Calculated properties

Formula & Space group & Theory & Calculated band-gap energy [eV] \\
\hline
ErTaO4 & P2/c & HSE06 & 5.69 \\